Computed values

When Al2Sn2O7 (No. 15) is calculated with HSE06 hybrid DFT, the electronic permittivity is 3.08, the lowest optical vibration at Γ is 88 cm⁻¹ and the highest vibration at Γ, with the longitudinal shift is 938 cm⁻¹.
When InSI (I41/a) is calculated with HSE06 hybrid DFT, the electronic permittivity is 3.59, the lowest optical vibration at Γ is 8 cm⁻¹ and the highest vibration at Γ, with the longitudinal shift is 327 cm⁻¹.
We ran r2SCAN meta-GGA on tricalcium tungstate (No. 14) and found that its electronic permittivity is 4.04, its lowest optical vibration is 77 cm⁻¹ and its highest vibration at Γ, with the longitudinal shift is 812 cm⁻¹.
We ran HSE06 hybrid DFT on pyrochlore indium germanate and found that its electronic permittivity is 4.06, its lowest optical vibration at Γ is 42 cm⁻¹ and its highest vibration at Γ, with the longitudinal shift is 829 cm⁻¹.
When weberite-type Y3TaO7 (No. 20) is calculated with r2SCAN meta-GGA, the electronic permittivity is 4.19, the lowest optical vibration at Γ is 86 cm⁻¹, the highest vibration at Γ, with the longitudinal shift is 894 cm⁻¹ and the mean frequency of the polar vibrations is 201 cm⁻¹.
We ran r2SCAN meta-GGA on Zr3SiO8 (I-42m) and found that its electronic permittivity is 4.62, its lowest optical vibration is 131 cm⁻¹, its highest vibration at Γ, with the longitudinal shift is 926 cm⁻¹, its largest principal refractive index is 2.17 and its largest principal Born charge of Zr is 6.21 e.
When BaZnGeSe4 (No. 40) is calculated with r2SCAN meta-GGA, the electronic permittivity is 5.55, the lowest optical vibration at Γ is 39 cm⁻¹, the highest vibration at Γ, with the longitudinal shift is 305 cm⁻¹ and the mean frequency of the polar vibrations is 105 cm⁻¹.
When hafnium tetrafluoride (No. 84) is calculated with r2SCAN0, the electronic permittivity is 2.43, the lowest optical vibration at Γ is 63 cm⁻¹ and the highest vibration at Γ, with the longitudinal shift is 662 cm⁻¹.
We ran PBE0 on Ba3CaO4 (Amm2) and found that its electronic permittivity is 3.56, its lowest optical vibration at Γ is -152 cm⁻¹ and its highest vibration at Γ, with the longitudinal shift is 464 cm⁻¹.
When pyrochlore neodymium zirconate is calculated with r2SCAN meta-GGA, the electronic permittivity is 4.44, the lowest optical vibration at Γ is 45 cm⁻¹ and the highest vibration at Γ, with the longitudinal shift is 752 cm⁻¹.
We ran HSE06, on the structure from r2SCAN+U on WO(PO4) (Pna21) and found that its electronic permittivity is 4.29.
When orthorhombic copper cadmium germanium sulfide is calculated with r2SCAN meta-GGA, the electronic permittivity is 7.82, the lowest optical vibration is 49 cm⁻¹, the highest vibration at Γ, with the longitudinal shift is 396 cm⁻¹, the largest principal refractive index is 2.85 and the mean Born charge of Ge is 2.82 e.
We ran r2SCANh on SrCa3Hf4O12 (No. 6) and found that its electronic permittivity is 3.91, its lowest optical vibration at Γ is 89 cm⁻¹ and its highest vibration at Γ, with the longitudinal shift is 809 cm⁻¹.
We ran HSEsol on Ag2BeSiTe4 (No. 82) and found that its electronic permittivity is 8.40, its lowest optical vibration at Γ is 35 cm⁻¹ and its highest vibration at Γ, with the longitudinal shift is 463 cm⁻¹.
When ZnAlSbTe (No. 160) is calculated with r2SCANh, the electronic permittivity is 8.56, the lowest optical vibration at Γ is 49 cm⁻¹ and the highest vibration at Γ, with the longitudinal shift is 338 cm⁻¹.
When ScPaSe4 (No. 166) is calculated with r2SCANh, the electronic permittivity is 11.66, the lowest optical vibration at Γ is 64 cm⁻¹ and the highest vibration at Γ, with the longitudinal shift is 243 cm⁻¹.